Computed values

Calculations on CaGaP2O8 in C2/m, #12 (same cell size and shape as BaGaP2O8) with DFT (r2SCAN) yield a mean distance to the nearest neighbour of 1.647 Å and a mean distance from the Ca site to its 10 nearest neighbours of 2.842 Å. With DFT (LDA), we obtain for C13H10N4Se5 in C2, #5 (remark: doubtful: it includes the strain energy of another functional's geometry) a formation energy of 0.15 eV/atom.